{"formula": "Re2GaC", "sg": "R3m", "xc": "optPBE-vdW", "minimum optical phonon frequency ω_min at the Γ point (imaginary modes negative) [cm⁻¹]": -48.26}
{"formula": "MgZn3Se3Te", "sg": "P3m1", "case": "(11-20)-plane biaxial strain: -1%", "xc": "PBEsol", "remark": "without LO-TO splitting", "highest-frequency Γ mode without LO–TO splitting [cm⁻¹]": 307}